1. gas-phase ligand-exchange reaction Ti(C2H5)2F2 + Zn(C2H5)2 → Ti(C2H5)3F + Zn(C2H5)F: collision-limit rate theory on r²SCAN-D4//ωB97X-D3(BJ) (remark: not checked against measurements; no saddle was found, and the real rate may be far lower) log10 rate constant (upper bound, cm3 molecule-1 s-1, 100 °C, high-P limit) -24.7, log10 rate constant (upper bound, cm3 molecule-1 s-1, 200 °C, high-P limit) -21.5, log10 rate constant (upper bound, cm3 molecule-1 s-1, 300 °C, high-P limit) -19.3, log10 rate constant (upper bound, cm3 molecule-1 s-1, 400 °C, high-P limit) -17.8
2. gas-phase ligand-exchange reaction GaF3 + Ga(CH3)3 → Ga(CH3)F2 + Ga(CH3)2F: collision theory for hard spheres 5 Å across (remark: not checked against measurements; no saddle was found, and the real rate may be far lower; the pair may be trapped as a complex) log10 rate constant (upper bound, cm3 molecule-1 s-1, 100 °C, high-P limit) -9.5, log10 rate constant (upper bound, cm3 molecule-1 s-1, 200 °C, high-P limit) -9.5, log10 rate constant (upper bound, cm3 molecule-1 s-1, 300 °C, high-P limit) -9.5, log10 rate constant (upper bound, cm3 molecule-1 s-1, 400 °C, high-P limit) -9.4
3. the gas-phase ligand exchange Mo(CH2CHCH2)4 + AlCl3 → Mo(CH2CHCH2)3Cl + Al(CH2CHCH2)Cl2: collision-limit rate theory on PW6B95-D3(BJ)//ωB97X-D3(BJ) (remark: not checked against measurements; no saddle was found, and the real rate may be far lower; one step's saddle wasn't found in DFT) log10 rate constant (upper bound, cm3 molecule-1 s-1, 100 °C, high-P limit) -16.8, log10 rate constant (upper bound, cm3 molecule-1 s-1, 200 °C, high-P limit) -14.6, log10 rate constant (upper bound, cm3 molecule-1 s-1, 300 °C, high-P limit) -13.1, log10 rate constant (upper bound, cm3 molecule-1 s-1, 400 °C, high-P limit) -12.1
4. homogeneous gas-phase protolytic reaction between Rh(NH2)Cl2 and NH3 producing Rh(NH2)2Cl and HCl: collision-limit rate theory on PBE0-D3(BJ)//ωB97X-D3(BJ) (remark: the same calculation in ωB97M-V missed its lab check on rates; no saddle was found, and the real rate may be far lower; needs a change of spin, so may be far slower; the pair may be trapped as a complex; a second search found a slower path, over a saddle) log10 of the upper limit to the high-pressure rate constant (cm³ molecule⁻¹ s⁻¹) for the singlet pathway at 100 °C -15.4, log10 of the upper limit to the high-pressure rate constant (cm³ molecule⁻¹ s⁻¹) for the singlet pathway at 200 °C -14.2, log10 of the upper limit to the high-pressure rate constant (cm³ molecule⁻¹ s⁻¹) for the singlet pathway at 300 °C -13.5, log10 of the upper limit to the high-pressure rate constant (cm³ molecule⁻¹ s⁻¹) for the singlet pathway at 400 °C -12.9
5. gas-phase ligand-exchange reaction Hf(CH3)2F2 + Al(CH3)3 → Hf(CH3)3F + Al(CH3)2F: collision-limit rate theory on ωB97M-V//ωB97X-D3(BJ) (remark: not checked against measurements; no saddle was found, and the real rate may be far lower) log10 rate constant (upper bound, cm3 molecule-1 s-1, 100 °C, high-P limit) -13.3, log10 rate constant (upper bound, cm3 molecule-1 s-1, 200 °C, high-P limit) -12.2, log10 rate constant (upper bound, cm3 molecule-1 s-1, 300 °C, high-P limit) -11.5, log10 rate constant (upper bound, cm3 molecule-1 s-1, 400 °C, high-P limit) -11.1
6. gas-phase protolytic ligand exchange between ScBr3 and (CH3)3CNH2 forming Sc((CH3)3CNH)Br2 and HBr: collision-limit rate theory on r²SCAN-D4//ωB97X-D3(BJ) (remark: the same calculation in ωB97M-V missed its lab check on rates; no saddle was found, and the real rate may be far lower; the pair may be trapped as a complex) log10 rate constant (upper bound, cm3 molecule-1 s-1, 100 °C, high-P limit) -22.5, log10 rate constant (upper bound, cm3 molecule-1 s-1, 200 °C, high-P limit) -20.0, log10 rate constant (upper bound, cm3 molecule-1 s-1, 300 °C, high-P limit) -18.4, log10 rate constant (upper bound, cm3 molecule-1 s-1, 400 °C, high-P limit) -17.2